Simulation summary

monoclinic PtAg₂Sn₄ in C2/m by DFT (PBEsol) → lowest Γ-point phonon frequency excluding acoustic modes (imaginary reported as negative) 51.95 cm-1